First-principles data

InCu4Fe3 (Pmmm) was studied in LDA (remark: doubtful: it includes the strain energy of another functional's geometry), where its formation energy equals 0.17 eV per atom.
ordered In0.5Ga0.5S (Pm) was studied in PET-MAD-S 1.6+D3(BJ) (machine-learned potential), where its formation energy equals -0.79 eV per atom.